According to GGA-PBEsol, orthorhombic ordered Ge0.125Si0.875 (Pmm2) has a calculated widest gap near the Fermi level of 0.391 eV and a calculated gap between filled and empty levels of 0.391 eV.

According to HSE06@PBE, thortveitite-type In2Ge2O7 (C2/m) has a calculated widest gap near the Fermi level of 3.442 eV and a calculated gap between filled and empty levels of 3.442 eV. In the lab, it shows a band gap of 4.43 eV.

At the HSE level, the point defect O_N (next to 6 Al) in cubic ordered Sc0.25Al0.75N (Pm-3m) (6.25% O-doped) shows a calculated widest gap near the Fermi level of 3.543 eV and a calculated gap between filled and empty levels of 0.000 eV.

According to GGA-PBEsol, trigonal Ga2AlP3 (P3m1) has a calculated widest gap near the Fermi level of 1.426 eV and a calculated gap between filled and empty levels of 1.426 eV.

According to GGA-PBE, a neutral N interstitial in Sc2In2GaN5 (R3m) (30-atom cell) has a calculated widest gap near the Fermi level of 0.777 eV and a calculated gap between filled and empty levels of 0.000 eV.

According to r²SCAN, Cu substituting for Mg in Cd3MgS2Se2 (Cmm2) (1 in 4) has a calculated widest gap near the Fermi level of 1.361 eV and a calculated gap between filled and empty levels of 0.000 eV.

According to DFT-LDA, tetragonal CuScSe2 (I-42d) has a calculated widest gap near the Fermi level of 1.135 eV and a calculated gap between filled and empty levels of 1.135 eV.

According to DFT-LDA, the point defect Cl_Se (next to 3 Sc) in trigonal ScGe2SbSe5 (P3m1) (5% Cl-doped) has a calculated widest gap near the Fermi level of 0.680 eV and a calculated gap between filled and empty levels of 0.000 eV.

According to r²SCAN, Ca substituting for Sc in Y3Sc2InN6 (P2/m) (1 in 4) has a calculated widest gap near the Fermi level of 1.181 eV and a calculated gap between filled and empty levels of 0.000 eV.

At the r²SCAN+D3(BJ) level, trigonal ordered In0.25Ga0.75Te (P3m1) shows a calculated widest gap near the Fermi level of 0.475 eV and a calculated gap between filled and empty levels of 0.475 eV.

According to GGA-PBEsol, Si3C5 (P-43m) has a calculated widest gap near the Fermi level of 1.225 eV and a calculated gap between filled and empty levels of 1.225 eV.

According to rSCAN, the point defect H_i[0] in monoclinic ordered Si0.5Ge0.5 (P21) (32 atoms per supercell) has a calculated widest gap near the Fermi level of 0.344 eV and a calculated gap between filled and empty levels of 0.000 eV. In experiments on Si0.5Ge0.5 (alloy, amorphous), the optical gap is 1.43 eV (film, hydrogenated a-Si,Ge:H, about 50 at.% Ge, magnetron sputtered, Tauc plot).